Calculated properties

Cl₉Mn₅Te (No. 14) by r2SCAN+rVV10 → shear modulus 21 GPa, Young's modulus 54 GPa
LiMnN (No. 129) by r²SCAN → shear modulus 48 GPa, Young's modulus 124 GPa
natisite-type Li₂O₅SiV by r2SCAN+U → shear modulus 68 GPa, Young's modulus 169 GPa
AlNi₆Si (No. 123) by r²SCAN → shear modulus 112 GPa, Young's modulus 288 GPa
Mn2IrPt (Cmmm) by r²SCAN → shear modulus 107 GPa, Young's modulus 270 GPa
Al₂₂CuFe₁₁ (No. 99) by r²SCAN → shear modulus 110 GPa, Young's modulus 255 GPa
CuGe₁₂P₃Si₁₆ (No. 1) by r²SCAN → shear modulus 62 GPa, Young's modulus 149 GPa
K₂O₃Si (No. 63) by r²SCAN → shear modulus 25 GPa, Young's modulus 64 GPa
CdCu₂O₂ (No. 116) by r2SCAN+rVV10 → shear modulus 11 GPa, Young's modulus 33 GPa
O₂P (No. 62) by r2SCAN+rVV10 → shear modulus 37.9 GPa, Young's modulus 90.2 GPa
As₂Ru₂Sr (No. 139) by r²SCAN → shear modulus 42.6 GPa, Young's modulus 109 GPa
SSi (No. 53) by r2SCAN+rVV10 → shear modulus 24 GPa, Young's modulus 57 GPa
Be₂CoSi (No. 119) by r²SCAN → shear modulus 128 GPa, Young's modulus 313 GPa
CrMgRu₂ (No. 225) by r²SCAN → shear modulus 97 GPa, Young's modulus 254 GPa
Sc2OsCd (Pm-3m) by r2SCAN+rVV10 → shear modulus 54 GPa, Young's modulus 141 GPa
PrNd3 (I4/mmm) by r²SCAN → shear modulus 16 GPa, Young's modulus 42 GPa